{"formula": "WNi₄Pt₃", "sg": "C2/m", "xc": "r2SCAN", "remark": "metallic, and in good metals electrons carry most of the heat", "Pugh's ratio B/G": 2.54, "longitudinal speed of sound [km/s]": 4.92, "transverse speed of sound [km/s]": 2.50, "mean sound velocity v_m [km/s]": 2.80, "Debye temperature T_D [K]": 356, "minimum lattice thermal conductivity [W/m-K]": 1.0}
{"formula": "Cr₂CAs", "sg": "R3̄m", "xc": "r2SCAN", "remark": "metallic, and in good metals electrons carry most of the heat", "Pugh's ratio B/G": 1.85, "longitudinal speed of sound [km/s]": 6.62, "transverse speed of sound [km/s]": 3.71, "mean sound velocity v_m [km/s]": 4.13, "Debye temperature T_D [K]": 536, "minimum lattice thermal conductivity [W/m-K]": 1.5}
{"formula": "Ta₃P₆TeO₂₄", "sg": "R3", "xc": "r2SCAN", "Pugh's ratio B/G": 1.91, "longitudinal speed of sound [km/s]": 4.60, "transverse speed of sound [km/s]": 2.55, "mean sound velocity v_m [km/s]": 2.84, "Debye temperature T_D [K]": 348, "minimum lattice thermal conductivity [W/m-K]": 0.91}
{"formula": "NiCo(TeO₃)₂", "sg": "C2", "xc": "r2SCAN+U", "Pugh's ratio B/G": 2.12, "longitudinal speed of sound [km/s]": 3.81, "transverse speed of sound [km/s]": 2.05, "mean sound velocity v_m [km/s]": 2.29, "Debye temperature T_D [K]": 281, "minimum lattice thermal conductivity [W/m-K]": 0.75}
{"formula": "InVSe₃", "sg": "P2₁/m", "xc": "r2SCAN", "Pugh's ratio B/G": 1.08, "longitudinal speed of sound [km/s]": 3.01, "transverse speed of sound [km/s]": 1.94, "mean sound velocity v_m [km/s]": 2.13, "Debye temperature T_D [K]": 219, "minimum lattice thermal conductivity [W/m-K]": 0.46}
{"formula": "Ta₅Al₃B", "sg": "P6₃/mcm", "xc": "r2SCAN", "remark": "metallic, and in good metals electrons carry most of the heat", "Pugh's ratio B/G": 1.41, "longitudinal speed of sound [km/s]": 5.67, "transverse speed of sound [km/s]": 3.42, "mean sound velocity v_m [km/s]": 3.79, "Debye temperature T_D [K]": 451, "minimum lattice thermal conductivity [W/m-K]": 1.1}
{"formula": "monoclinic NaSbS2", "sg": "C2/c", "xc": "r2SCAN", "Pugh's ratio B/G": 1.66, "longitudinal speed of sound [km/s]": 3.66, "transverse speed of sound [km/s]": 2.12, "mean sound velocity v_m [km/s]": 2.35, "Debye temperature T_D [K]": 241, "minimum lattice thermal conductivity [W/m-K]": 0.52}
{"formula": "Ba₃CuTe₂O₉", "sg": "P3̄m1", "xc": "r2SCAN", "remark": "metallic, and in good metals electrons carry most of the heat", "Pugh's ratio B/G": 2.78, "longitudinal speed of sound [km/s]": 5.10, "transverse speed of sound [km/s]": 2.52, "mean sound velocity v_m [km/s]": 2.82, "Debye temperature T_D [K]": 347, "minimum lattice thermal conductivity [W/m-K]": 0.96}
{"formula": "NiZnGa₂", "sg": "Cmcm", "xc": "r2SCAN", "remark": "metallic, and in good metals electrons carry most of the heat", "Pugh's ratio B/G": 2.27, "longitudinal speed of sound [km/s]": 4.63, "transverse speed of sound [km/s]": 2.44, "mean sound velocity v_m [km/s]": 2.73, "Debye temperature T_D [K]": 337, "minimum lattice thermal conductivity [W/m-K]": 0.91}
{"formula": "Ca₂TiTaO₆", "sg": "C2/m", "xc": "r2SCAN+U", "Pugh's ratio B/G": 2.24, "longitudinal speed of sound [km/s]": 7.05, "transverse speed of sound [km/s]": 3.73, "mean sound velocity v_m [km/s]": 4.16, "Debye temperature T_D [K]": 542, "minimum lattice thermal conductivity [W/m-K]": 1.5}
{"formula": "C₄H₆FeO₆", "sg": "P2₁2₁2₁", "xc": "r2SCAN+U+rVV10", "Pugh's ratio B/G": 2.46, "longitudinal speed of sound [km/s]": 5.03, "transverse speed of sound [km/s]": 2.58, "mean sound velocity v_m [km/s]": 2.89, "Debye temperature T_D [K]": 413, "minimum lattice thermal conductivity [W/m-K]": 1.3}
{"formula": "cesium beryllium phosphate", "sg": "Pnma", "xc": "r2SCAN", "Pugh's ratio B/G": 1.65, "longitudinal speed of sound [km/s]": 5.82, "transverse speed of sound [km/s]": 3.37, "mean sound velocity v_m [km/s]": 3.74, "Debye temperature T_D [K]": 460, "minimum lattice thermal conductivity [W/m-K]": 1.2}
{"formula": "MgGa₃Al₂", "sg": "Cmmm", "xc": "r2SCAN", "remark": "metallic, and in good metals electrons carry most of the heat", "Pugh's ratio B/G": 3.65, "longitudinal speed of sound [km/s]": 4.38, "transverse speed of sound [km/s]": 1.96, "mean sound velocity v_m [km/s]": 2.21, "Debye temperature T_D [K]": 255, "minimum lattice thermal conductivity [W/m-K]": 0.69}
{"formula": "Pd₂Cu₅Ag", "sg": "I4/mmm", "xc": "r2SCAN", "remark": "metallic, and in good metals electrons carry most of the heat", "Pugh's ratio B/G": 3.21, "longitudinal speed of sound [km/s]": 4.71, "transverse speed of sound [km/s]": 2.21, "mean sound velocity v_m [km/s]": 2.49, "Debye temperature T_D [K]": 314, "minimum lattice thermal conductivity [W/m-K]": 0.91}
{"formula": "Ba₂PdAu", "sg": "P2₁/m", "xc": "r2SCAN", "remark": "metallic, and in good metals electrons carry most of the heat", "Pugh's ratio B/G": 2.25, "longitudinal speed of sound [km/s]": 2.67, "transverse speed of sound [km/s]": 1.41, "mean sound velocity v_m [km/s]": 1.57, "Debye temperature T_D [K]": 147, "minimum lattice thermal conductivity [W/m-K]": 0.30}
{"formula": "Ag₂CdSnSe₂S₂", "sg": "Fmm2", "xc": "r2SCAN+rVV10", "Pugh's ratio B/G": 4.64, "longitudinal speed of sound [km/s]": 3.68, "transverse speed of sound [km/s]": 1.51, "mean sound velocity v_m [km/s]": 1.70, "Debye temperature T_D [K]": 172, "minimum lattice thermal conductivity [W/m-K]": 0.43}